When CsTh2I5 (space group P-1) is calculated with r2SCANh, the maximum local moment m_max is 0.10 Bohr magnetons and the saturation magnetisation μ_0M_s is 0.00 T.

We ran r2SCAN+U on PbMn3(PO4)3 (space group Imma) and found that its maximum local moment m_max is 4.23 Bohr magnetons, its saturation magnetisation μ_0M_s is 0.00 T and its energy gain of the FM state over the most stable alternative spin configuration is -2 meV per magnetic atom.

We ran r2SCAN+rVV10 on In23RuAs7Te24Se (space group Cm) (remark: the magnetic order is undecided) and found that its maximum local moment m_max is 1.20 Bohr magnetons, its saturation magnetisation μ_0M_s is 0.00 T and its energy gain of the FM state over the most stable alternative spin configuration is -4 meV per magnetic atom.

We ran r2SCAN on BaReO3 (space group P63/mmc) and found that its maximum local moment m_max is 1.15 Bohr magnetons and its saturation magnetisation μ_0M_s is 0.00 T.